Simulation summary

SrSb₂O₄ [C2/m, No. 12]
functional: optB88-vdW
calculated band gap: 3.0 eV

Mo3Se4Te2 [P-3m1]
functional: r2SCAN+rVV10
volume: 22 Å³/atom

Ni₇Ge [Fm3̄m, No. 225], +3.6% (001) biaxial strain
functional: r²SCAN
remark: without LO-TO splitting
top optical phonon: 296 cm-1

TiIrZnAl [F-43m], -2% uniaxial strain along [111]
functional: HSE
calculated smallest direct gap: 1.431 eV